Computed values

Ta8Nb3 (space group C2/m), (110) surface, 8.9 Å film by r2SCAN → surface formation energy 2.68 J m-2
Pd4W (space group I4/m), (001) face, 3.8 Å film by PBEsol → surface formation energy 2.24 J m-2
CuPt2Zn (space group R-3m), (11-20) face, 8.3 Å film by optB88-vdW (remark: doubtful: it includes the strain energy of another functional's geometry) → surface formation energy 1.79 J m-2
BiPt2Y2 (space group P4/mbm), (100) face, 3.9 Å film by HSE06 (remark: doubtful: it includes the strain energy of another functional's geometry) → surface formation energy 1.22 J m-2
SSe4Sn5 (space group C2/m), (100) face, 12.1 Å film by PBEsol (remark: doubtful: the cell, or its vacuum, may be too small for this result) → surface formation energy 0.29 J m-2
CNTa2 (space group P-6m2), (11-20) face, 5.9 Å film by r2SCAN → surface formation energy 2.99 J m-2
InAl3P4 (space group Cm), (010) surface, 3.9 Å film by HISS (remark: doubtful: it includes the strain energy of another functional's geometry) → surface formation energy 0.73 J m-2
GeSi6C (space group R3m), (11-20) surface, 5.5 Å film by PBEsol → surface formation energy 1.15 J m-2
Na (space group Im-3m), (111) surface, 4.8 Å film by mBEEF → surface formation energy 0.26 J m-2; vs experimental value: Na (bcc, Im-3m): mean surface energy = 0.273 J/m² (polycrystal, ultrasonic measurement)
KH2MnPO5 (space group Pmn21), (100) surface, 11.3 Å film by rSCAN (remark: not the ground state; doubtful: it includes the strain energy of another functional's geometry) → surface formation energy 0.52 J m-2
B2NiRh3 (space group C2/m), (100) face, 16.4 Å film by N12 (remark: doubtful: it includes the strain energy of another functional's geometry) → surface formation energy 2.44 J m-2
CaSr5Zn4 (space group P4/mmm), (110) face, 8.2 Å film by PET-MAD-S 1.6 (machine-learned potential) → surface formation energy 0.53 J m-2